Calculated properties

We ran HSE on strontium calcium titanium oxide (SrCa2Ti2O7) (space group P42/mnm) and found that its computed minimum direct energy gap is 3.57 eV and its computed band-gap energy (incl. SOC) is 3.57 eV. When the La-Y-Cu compound LaYCu3 (space group Cmcm) is calculated with r²SCAN, the density of states at the Fermi level is 0.70 per eV per atom. We ran r²SCAN on Ir2 Mg1 Pd1 Y3 Zn2 (space group Amm2) and found that its computed band gap is 0.0 eV. When the Sc-Rh-Cu compound ScRhCu2 (space group I4/mmm) is calculated with r²SCAN, the average volume per atom is 14 Å^3/atom. We ran r²SCAN on calcium rhodium tin silicide (Ca3Rh9Sn3Si2) (space group P-62m) and found that its occupation n_4d per Rh atom is 8.6, its occupied Rh 4d band centre relative to E_F is -2.37 eV, its occupation n_5s per Sn atom is 1.3, its occupied Sn 5s band centre relative to E_F is -8.24 eV, its occupation n_5p per Sn atom is 2.7 and its occupied Sn 5p band centre relative to E_F is -3.55 eV. We ran r²SCAN on YMgInS4 (space group Imma) and found that its rate of change of the band gap with pressure is 15.0 meV/GPa, its computed bandgap volume deformation potential α_V is -1.06 eV, its computed rate of change of the minimum vertical gap with the natural logarithm of volume is -1.06 eV and its bulk modulus (K) is 70.7 GPa. We ran HSE on Ca3 Fe7 O24 Si6 (space group P1) and found that its computed minimum direct energy gap is 2.27 eV. We ran r²SCAN on Ac1 B2 O6 Y1 (space group C2/c) and found that its effective mass of electrons at an angle of 2° to [10−1] is 0.45 m_0, its m_e* along b is 0.51 m_0 and its effective mass of electrons at an angle of 16° to [101] is 0.55 m_0. We ran r²SCAN on As2 Co2 N1 Sr2 (space group C2/m) and found that its electric field gradient (EFG) V_zz at nitrogen nuclei is -1.36 ×10²¹ V/m², its η_Q(N) is 0.28, its absolute value of eQV_zz/h at the nitrogen nucleus is 0.671 MHz and its frequency of the uppermost N NQR line is 0.550 MHz. We ran r²SCAN on scandium iron ruthenium carbide (ScFeRu2C) (space group P4/mmm) and found that its heat of formation is -0.3 eV per atom. We ran r²SCAN on the Y-Zr compound Y5Zr4 (space group I4/mmm) and found that its heat of formation is 0.1 eV per atom. When Hf1 P1 Sb1 Ti1 (space group P-3m1) is calculated with r²SCAN, the average QTAIM charge of Hf is 1.61 e, the average QTAIM charge of Ti is 1.41 e, the average QTAIM charge of Sb is -1.17 e and the average QTAIM charge of P is -1.85 e.